Computed values

crystal	space group	case	functional	remark	result
orthorhombic NiSi	Pnma	pair of substitutional arsenic atoms on the Si sublattice, MnP-type structure, 96-site supercell	r2SCAN	-	As-As distance (in the most stable configuration found) 3.19 Å
Si(001)-2×1 surface without adsorbates	-	band of the symmetric Ge-H stretch of GeH2 bonded to Ge (one mode per cell) at the reacting site after the step Ge2H6(g) → Ge2H5* + H* (at neighbouring atoms of two dimers in one row (bare Si and bare Ge)), supercell cross-section 2.4 nm²	r²SCAN+rVV10	the product may have lower forms	harmonic wavenumber 2141 cm-1; anharmonic wavenumber (Morse estimate) 2064 cm-1; harmonic wavenumber with D in place of H 1520 cm-1
amorphous Ga-Zn oxide (Ga:Zn = 5:1)	-	O atom (bonded to 3 Ga and 1 Zn; to 2 Ga and 1 Zn without the defect; 2.57 Å from the defect) at an O vacancy with one H 2.4 Å away (charge -1; as H on metal; the missing O was bonded to 2 Ga and 1 Zn; the metals nearest to the vacant site are Ga at 1.5 Å, Zn at 1.7 Å, Ga at 2.1 Å, Ga at 2.6 Å and Ga at 2.9 Å)	r2SCAN	such values missed their lab check; a learned potential made the glass; metals trap two of the electrons	quadrupole coupling C_Q of ¹⁷O 2.00 MHz; field-gradient asymmetry η 0.65
wet-etch step in which H3PO4 in water breaks the Si-N bond of the SiBN cluster model SiF3-NHBH2	-	3 extra explicit H2O, [etchant] = 1 M, associative pathway	ωB97M-V/SMD//B3LYP-D4	this method missed its lab check	electronic energy of the reactant complex relative to the separated reactants -36.1 kJ/mol; electronic energy of the first transition state relative to the separated reactants (Si-O forms) -35.7 kJ/mol; electronic energy of the first intermediate relative to the separated reactants (adduct) -52.8 kJ/mol; electronic energy of the second transition state relative to the separated reactants (H transfer) 0.1 kJ/mol; electronic energy of the second intermediate relative to the separated reactants (adduct) -36.0 kJ/mol; electronic energy of the third transition state relative to the separated reactants (Si-N breaks) -34.3 kJ/mol
OH-terminated α-Al2O3(0001) with 15.3 bridging OH nm⁻²	-	band of the antisymmetric Al-O stretch of O bonded to three Al (one mode per cell) at the reacting site after the step O-SiMe3* + AlMe3 → O-AlMe2* + SiMe4 (earlier: SiMe3(NMe2) binds at O-H and loses NMe2 as HNMe2), supercell cross-section 1.4 nm²	r²SCAN+rVV10	the product may have lower forms	mean length of the stretching bonds 1.787 Å; Cartesian force constant between the bond's two atoms (along the bond) 12.8 eV/Å²
clean Co(0001) surface	-	surface Co atom (bonded to 9 Co, and to S of the adsorbate; 0.1 Å above the adsorbate-free surface's top heavy atom) beside intact adsorbed thiophene, adsorption density 1.19 nm⁻²	r²SCAN ΔSCF on r²SCAN+rVV10 geometries	its lab check passed, but had no case like this; its calibration, in a metal, may not carry over; at best metastable, as a reacted form is lower; about the mean of a spin-split line	core-level Co 2p3/2 binding energy (from the Fermi level, calibrated to one measured line) 778.30 eV
Os	P63/mmc	interstitial C, most stable site, C next to 6 Os, C taken from diamond	r²SCAN+rVV10 on rescaled r²SCAN geometries	the same calculation in r2SCAN missed its lab check on heats of solution	solution energy (without zero-point energy) 3.21 eV
cubic Al	Fm-3m	random substitution of aluminum by bromine, 2.9 defects per 100 lattice sites	PBEsol	many defects may have changed form on relaxing	density 2.84 g/cm³; volume change from the perfect crystal with as many sites (uncertain by 0.5 points or more) 2.8 %
amorphous In2O3	-	O atom (of a hydroxyl; neighbours In at 2.17 Å (which has 5 O), In at 2.33 Å (6 O), In at 2.43 Å (5 O); H at 0.995 Å; 1.0 Å from the defect) at interstitial H (charge -1; as a hydroxyl; nearest metals In at 2.5 Å, In at 2.6 Å, In at 2.8 Å, In at 2.8 Å and In at 3.0 Å)	LAK ΔSCF on r²SCAN geometries	a learned potential made the glass; it may ionize in a larger cell; metals trap two of the electrons, and in HSE06 such forms are almost never as stable as charge +1; includes a lasting rearrangement of the glass; without the cell's charged background, about 0.2 eV higher per unit of positive charge	core-level O 1s binding-energy shift (relative to its element's mean in the defect-free film) 1.11 eV
oxygen interstitial near the heterointerface of an amorphous SiO2 film on amorphous InGaZnO4	-	d = 4.7 Å from interface 1 (a-InGaZnO4 side), Ga_1In_1O_1 neighbour shell at q = +2, Ga_2In_2 at q = -2	HISS	one site in one model; the defect moves or rebonds away from this site; its depth differs with its charge; the same calculation in HSE06 missed its lab check	effective correlation energy U (charge +1) -0.34 eV
an O vacancy holding one H in amorphous In-Ga-Sn oxide (In:Ga:Sn = 1:1:1)	-	mean over sites	HSE06 + transition-state theory with r²SCAN prefactors	a learned potential made the glass; not checked against measurements; in r2SCAN it would probably ionise first at some sites	log10 of the lowest-barrier hop's rate per second (charge +1, from H on metal to a hydroxyl, at 100 °C) -2.4; log10 of the lowest-barrier hop's rate per second (charge +1, from H on metal to a hydroxyl, at 250 °C) 2.0; log10 of the lowest-barrier hop's rate per second (charge +1, from H on metal to a hydroxyl, at 400 °C) 4.5
gas-phase reaction In(triaz) → In + triaz	-	triaz: 1,3-diisopropyltriazenido	a collision-limit estimate on CCSD(T)//PBE0-D3(BJ)	not checked against measurements; spin-orbit coupling is treated only roughly; the program warned about an electronic state	log10 of an upper bound on the high-pressure rate constant in s⁻¹ (200 °C) -17.0; log10 of an upper bound on the high-pressure rate constant in s⁻¹ (300 °C) -11.1; log10 of an upper bound on the high-pressure rate constant in s⁻¹ (400 °C) -7.0
diamond (C)	-	substitutional lanthanum (La_C), charge state +1	HSE06 (partly with r²SCAN force constants) + T-matrix	not checked against measurements; from a small supercell, whose images affect the defect strongly	lowest resonant phonon-scattering frequency (sharp or broad, from the scattering phase shifts) 5.4 THz
zinc-blende GaSb	F-43m	Cl migration by the interstitial mechanism, path: the lowest for long-range travel, charge -1	PBEsol	not checked against measurements	migration barrier 0.90 eV
a-GeSe2	-	one triplet O2 molecule, bottleneck geometry for a single cell: centre to nearest atom of the empty glass 2.47 Å, shortest guest–glass separation O···Se 3.01 Å	r²SCAN+rVV10	a learned potential made the glass; the search can miss sites where the gas takes an electron or reacts; the top is approximate, as no saddle converged	length of the hop over the barrier 4.7 Å; largest net move of an atom of the glass in the hop over the barrier 0.8 Å; barrier of that single hop from its shallower side (at coarser settings) 0.26 eV; barrier of that single hop from its deeper side (at coarser settings) 0.55 eV
a free-standing (001) film of 6 cation layers cut from tetragonal (P42/nmc) Hf0.5Zr0.5O2	-	indexed on a 3.6 × 3.6 × 5.2 Å cell, Hf and Zr in alternate planes, with 1 × (O replaced by 2 Cl) on each face per 26 Å² cell	r²SCAN+rVV10	not checked against measurements; it may have no barrier to the lower form; only metastable	surface stress along the cell's 5.06 Å edge (positive if tensile) -5.30 N/m; surface stress perpendicular to the cell's 5.06 Å edge (positive if tensile) -5.81 N/m; magnitude of the shear surface stress along the cell's 5.06 Å edge 0.40 N/m
step H2* + F* → HF* + H* on Ru(0001) with a preadsorbed F coverage of 11.8 nm⁻²	-	cell cross-section 1.02 nm^2	r²SCAN+rVV10//rev-vdW-DF2	the same calculation in rev-vdW-DF2 missed its lab check on clean surfaces' barriers	activation barrier from the separately adsorbed reactants 0.33 eV
clean Mo(110) surface	-	one impact of a neutral 5 eV F atom, normal incidence, impact line 0.87 Å from a top Mo atom and 0.84 Å from another Mo atom 2.1 Å below the top, slab at 0 K, at peak force on the projectile	PBEsol on r²SCAN geometries	not checked against measurements; one trajectory, not a mean	potential energy (relative to the slab at rest and the projectile far away) 1.14 eV
Ti-doped Σ9 (221)[1-10] symmetric tilt grain boundary in bcc W	-	solute on the roomiest W site, 0.90 nm² of boundary per solute atom	r2SCAN	this method missed its lab check	segregation energy from a substitutional site in bulk W (negative if bound) -0.17 eV
α-cristobalite SiO2(101) with 4.9 Q³ silanols/nm²	-	C atom (in C2H6ClO3Si; bonded to 3 H and O) of the adsorbed product of the step O-SiMe2Cl* + O3 → O-SiMeCl(OOOMe)* (earlier: SiMe2Cl2 binds at O-H and loses Cl as HCl), adsorption density 0.61 nm⁻²	r²SCAN ΔSCF on r²SCAN+rVV10 geometries	not checked against measurements; the product may have lower forms	core-level C 1s binding-energy shift (relative to C bonded to 3 H and Si in gaseous SiMe2Cl2) 1.77 eV; initial-state part of the C 1s shift (relative to C bonded to 3 H and Si in gaseous SiMe2Cl2) 2.00 eV; final-state (screening) part of the C 1s shift (relative to C bonded to 3 H and Si in gaseous SiMe2Cl2) -0.23 eV
gaseous [Al(NMe2)3]2	-	name: tris(dimethylamido)aluminium dimer	G0W0@ωB97X-D3(BJ)//ωB97X-D3(BJ)	not checked against measurements	binding energy of occupied level 14 (counted from the highest, with levels of like energy grouped) 14.7 eV; binding energy of occupied level 15 (counted from the highest, with levels of like energy grouped) 14.9 eV; binding energy of occupied level 16 (counted from the highest, with levels of like energy grouped) 15.1 eV; binding energy of occupied level 17 (counted from the highest, with levels of like energy grouped) 15.1 eV; binding energy of occupied level 18 (counted from the highest, with levels of like energy grouped) 15.5 eV; binding energy of occupied level 19 (counted from the highest, with levels of like energy grouped) 15.5 eV
reaction Ir(EtCp)(cod)* + O* → Ir(cyclo[CCH2CH2CHCHCH2CH2CH])(EtCp)* + OH* on Ir(111)	-	cod: 1,5-cyclooctadiene	harmonic transition-state theory on RPBE//rev-vdW-DF2	an adsorbate's ring lies on the surface, and has nearly left its metal; a lower path, on which other bonds change too, may exist	log10 of the backward rate constant in s⁻¹ (300 °C, per site at unit coverages) -4.2
solid C12H24B2O4 (SMILES CC1(C)OB(B2OC(C)(C)C(C)(C)O2)OC1(C)C)	-	ordered representation of a disordered molecular crystal, in space group P21/c, primitive cell containing 2 formula units	r²SCAN-D4//rev-vdW-DF2	the same calculation in rev-vdW-DF2 missed its lab check on differences between like compounds; melting and decomposition are ignored; a very soft mode may overstate the entropy and pressure	log10 of the vapor pressure in Pa (25 °C) -0.1; log10 of the vapor pressure in Pa (75 °C) 2.3; log10 of the vapor pressure in Pa (125 °C) 4.0; log10 of the vapor pressure in Pa (175 °C) 5.3; sublimation temperature at a vapor pressure of 1 Torr 345 K
amorphous InGaZnO4 of low density (4.75 g/cm³)	-	O atom (neighbours Ga at 1.93 Å (which has 5 O), Zn at 2.09 Å (4 O), Zn at 2.09 Å (4 O), In at 2.17 Å (6 O)), defect-free, quenched sample 7, 1 eV broadening, energy scale calibrated to ZnO's measured peak	r²SCAN with a full core hole	not checked against measurements; a learned potential made the glass	peak cross-section of the O K-edge absorption (1st of 3 peaks) 1.12 Mb; peak cross-section of the O K-edge absorption (2nd of 3 peaks) 0.71 Mb; peak cross-section of the O K-edge absorption (3rd of 3 peaks) 0.39 Mb